First-principles data

[DFT (r2SCAN)] diphosphorus trisulfide (Pmn21, no. 31): calculated minimum vertical band gap = 2.745 eV
[DFT-PBEsol] Cd3S4Zn (R3m, no. 160), (11-20) slab, thickness t = 10.1 Å: calculated minimum vertical band gap = 1.688 eV